DFT results

Within a mean-field microkinetic model on RPBE//rev-vdW-DF2 (worse than guessing on published processes), Ir growth on Ir(111) by thermal ALD with alternating pulses of Ir(acac)3 and (CH3)2NNH2 (doses: 10 Pa for 2 s then 100 Pa for 10 s, with 5 s purges, acac: acetylacetonate) (remark: this model missed its lab check; the model has no sink for the precursor's carbon, so any that stays limits growth; no growth of Ir; that may be false, as this functional puts deposition too far uphill) is found to have a net Ir atom uptake per ALD cycle at 300 °C of 0.00 atoms/nm² and a net Ir atom uptake per ALD cycle at 400 °C of 0.00 atoms/nm².